First-principles data

1. cubic PbZrO3: DFT (PBE) E_form -2.45 eV/atom
2. zirconium tantalum tin selenide ZrTaSnSe6 in #156, uniaxial strain ε = -0.5% along [11-20]: rev-vdW-DF2 average volume per atom 24.3 Å3/atom
3. GaAlSb2 in P3m1: PBE+D3(BJ) calculated direct band gap 0.193 eV
4. gallium aluminum oxide Ga3AlO6 in #146: DFT (PBEsol) lattice parameter along the a axis 4.948 Å, c-axis lattice parameter 13.34 Å, density 5.849 g/cm^3, mean NN distance 1.908 Å
5. magnesium cadmium zinc telluride MgCdZn2Te4 in #8, +2.25% biaxial (001) strain at constant perpendicular cell length: PBE+D3(BJ) effective mass of electrons 0.10 m_0
6. bismuth gallium nitride BiGaN2 in #156: DFT (PBEsol) average volume per atom 15.9 Å3/atom
7. calcium zinc oxide CaZnO2 in #160: mBJ (remark: doubtful) hole effective mass mh* harmonically averaged over directions 1.758 m_0
8. ScCoNi2 intermetallic in #166: DFT (PBE) lattice parameter along the a axis 5.263 Å, c-axis lattice parameter 19.28 Å